Task: estimate the DFT-HSE06 result for MgPo [F-43m].
Answer: computed electronic band gap 1.88 eV

Task: estimate the DFT-HSE06 result for Am3UO7 [Cmcm].
Answer: computed electronic band gap 2.19 eV

Task: estimate the DFT-HSE06 result for SnPdAg2 [F-43m].
Answer: computed electronic band gap 0.00 eV

Task: estimate the DFT-HSE06 result for YAg2NaF6 [C2/m].
Answer: computed electronic band gap 4.39 eV